Calculated properties

AgSbP2Se6 in P21
functional: r2SCAN
static dielectric constant: 16

lead diiodide in Pnma
functional: r²SCAN+rVV10
static dielectric constant: 30
lab value: PbI2 (P-3m1): static permittivity 21 (298 K)

ZnBe2(BO3)2 in P-1
functional: r²SCAN+rVV10
static dielectric constant: 10

Ca4MgSi2N6 in C2/m
functional: r2SCAN
static dielectric constant: 23

Cs2RbAlF6 in Fm-3m
functional: r2SCAN
static dielectric constant: 7

Ca3Al2As4 in C2/c
functional: r2SCAN
static dielectric constant: 18

Na2TiO3 in C2/m
functional: r2SCAN
static dielectric constant: 44

KB5C in P4mm
functional: r2SCAN
static dielectric constant: 7